DFT results

1. solid Hf(C5H4SiMe3)(C7H7) (C5H4SiMe3 has SMILES C[Si](C)(C)c1cc[cH-]c1, C7H7 has SMILES C1=CC=C[CH-]C=C1), molecular crystal, space group P21/c, 4 formula units per primitive cell, hypothetical packing copied from the Zr analogue: rev-vdW-DF2 mean Hf-C bond length 2.376 Å, shortest intermolecular C-H contact 2.58 Å, shortest intermolecular H-H contact 2.21 Å, shortest intermolecular C-C contact 3.48 Å
2. solid Hf(C13H21)(C7H7) (C13H21 has SMILES CC(C)(C)c1cc[c-](C(C)(C)C)c1, C7H7 has SMILES C1=CC=C[CH-]C=C1), molecular crystal, space group P21/c, 4 formula units per primitive cell, hypothetical packing copied from the Zr analogue: rev-vdW-DF2 mean Hf-C bond length 2.377 Å, shortest intermolecular C-H contact 2.46 Å, shortest intermolecular H-H contact 2.10 Å, shortest intermolecular C-C contact 3.41 Å
3. solid Hf(C13H21)(Me)3 (C13H21 has SMILES CC(C)(C)c1cc[c-](C(C)(C)C)c1), molecular solid, space group: P21/c, formula units per primitive cell: 4: rev-vdW-DF2 mean Hf-C bond length 2.405 Å, shortest intermolecular C-H contact 2.53 Å, shortest intermolecular H-H contact 2.13 Å, shortest intermolecular C-C contact 3.62 Å